1. β-Si3N4, -3% uniaxial strain along [1-100]: PBE electron band mass 0.50 m0 [experimental value: Si3N4 (amorphous): electron mass 0.5 m_e (film, approximate value)]
2. monoclinic Ga4AsN3 (Cm, No. 8): PBEsol density of states N(E) averaged over approximately EF ± 0.2 eV 0.082 states/eV per atom